* Ag2TeI4 [I4/m]: AM05 lowest ω_opt(Γ) (< 0 if imaginary) 31.96 1/cm
* BaZnAsH [P3m1]: TASK conduction-band effective mass 0.20 m_e
* CuAuV2O6 [R3]: BLYP highest phonon frequency at q = 0 for the cell used in the calculation 735.6 1/cm
* Ga3AlBAs5 [R3m]: r²SCAN crystallographic density Dx 4.911 g cm⁻³, mean nearest-neighbour (NN) spacing 2.339 Å, lattice constant a 3.895 Å, lattice parameter c 48.00 Å, mean radius of the first coordination shell around the arsenic site 2.387 Å
* Sr2SSe [R-3m]: r²SCAN (remark: without LO-TO splitting) maximum zone-center phonon frequency (no LO-TO splitting) 212 1/cm
* Ti2VSi2 [P4/mbm]: LDA calculated band gap Eg 0.00 eV
* Mg2TiSn [P4/mmm]: vdW-DF3-opt2 V/N 19.6 Å³ per atom
* sodium zinc antimonide [P63/mmc]: r²SCAN direction-averaged hole mass mh (harmonic mean) 0.147 m_e
* Ga4P3N [Cm]: LDA V/N 17.7 Å³ per atom
* Ga5AlP4As2 [P3m1]: PBEsol bulk modulus B 73 GPa
* InGaS2 [R3m], under biaxial strain of -2% in the (0001) plane: r2SCAN+D3(BJ) V/N 23.2 Å³ per atom
* Nb3AlC [Pm-3m]: HSEsol calculated band gap Eg 0.00 eV
* Ga2Te4S [C2/m]: SevenNet-0+D3(BJ) (machine-learned potential) (remark: doubtful: the cell and its end members may not have kept one structure) Ga2Te5–Ga2S5 mixing energy (C2/m endmembers as reference) 108.7 meV/atom
* Lu10CuAu [I4/mmm], +2.4% strain applied along the [001] axis: r²SCAN calculated band gap Eg 0.00 eV
* Mg2AuZn3 [R-3m]: r²SCAN V/N 16.5 Å³ per atom
* YRhTe [F-43m]: r²SCAN elastic stiffness constant C44 45.76 GPa, ν (Hill average) 0.300, longitudinal sound velocity vl (polycrystalline) 4.708 km/s, shear sound speed (polycrystalline) 2.515 km/s, Debye temperature (elastic) 294.4 K